Ba4Mg3Al in P4/mmm was studied in DFT (r2SCAN), where its imaginary part of the interband dielectric function at 0.5 eV equals 60, its imaginary part of the interband dielectric function at 0.75 eV equals 43, its imaginary part of the interband dielectric function at 1 eV equals 19, its imaginary part of the interband dielectric function at 1.25 eV equals 14, its imaginary part of the interband dielectric function at 1.5 eV equals 12 and its imaginary part of the interband dielectric function at 2 eV equals 14.
Ca5Ag2Si2 in Cmce was studied in DFT (r2SCAN), where its imaginary part of the interband dielectric function at 0.5 eV equals 53, its imaginary part of the interband dielectric function at 0.75 eV equals 34, its imaginary part of the interband dielectric function at 1 eV equals 22, its imaginary part of the interband dielectric function at 1.25 eV equals 11, its imaginary part of the interband dielectric function at 1.5 eV equals 9.3 and its imaginary part of the interband dielectric function at 2 eV equals 12.
ScMgAg in P-62m was studied in DFT (r2SCAN), where its imaginary part of the interband dielectric function at 0.5 eV equals 76, its imaginary part of the interband dielectric function at 0.75 eV equals 41, its imaginary part of the interband dielectric function at 1 eV equals 28, its imaginary part of the interband dielectric function at 1.25 eV equals 30, its imaginary part of the interband dielectric function at 1.5 eV equals 23 and its imaginary part of the interband dielectric function at 2 eV equals 12.
Within DFT (r2SCAN), V2MoZn in P4/mmm is found to have an imaginary part of the interband dielectric function at 3 eV of 22 and an imaginary part of the interband dielectric function at 5 eV of 11.
Mg2Au8Sn in Immm was studied in DFT (r2SCAN), where its imaginary part of the interband dielectric function at 3 eV equals 7.2 and its imaginary part of the interband dielectric function at 5 eV equals 4.5.
Tm4RhIn in F-43m was studied in DFT (r2SCAN), where its imaginary part of the interband dielectric function at 3 eV equals 14 and its imaginary part of the interband dielectric function at 5 eV equals 7.8.
FeRhPt2 in Cmmm was studied in DFT (r2SCAN), where its imaginary part of the interband dielectric function at 0.5 eV equals 78, its imaginary part of the interband dielectric function at 0.75 eV equals 53, its imaginary part of the interband dielectric function at 1 eV equals 42, its imaginary part of the interband dielectric function at 1.25 eV equals 44, its imaginary part of the interband dielectric function at 1.5 eV equals 41 and its imaginary part of the interband dielectric function at 2 eV equals 29.
Within r²SCAN+rVV10, CaLaY2Bi4 in P2/m is found to have an imaginary part of the interband dielectric function at 0.5 eV of 6.6, an imaginary part of the interband dielectric function at 0.75 eV of 22, an imaginary part of the interband dielectric function at 1 eV of 16, an imaginary part of the interband dielectric function at 1.25 eV of 13, an imaginary part of the interband dielectric function at 1.5 eV of 10 and an imaginary part of the interband dielectric function at 2 eV of 8.4.